First-principles data

Crystal & System & Theory & Remark & Voronoi spin population of the atom [electrons] \\
\hline
α-quartz silica & Siᵢ defect, charge +3, spin 1/2, about C1 symmetry, nucleus: Si with 3 O at 1.58 to 1.78 Å and 1 Si at 2.61 Å, part of the defect and with the most spin & DD-PBE0 on HSE06 geometries & this charge is never the stable one & 0.639 \\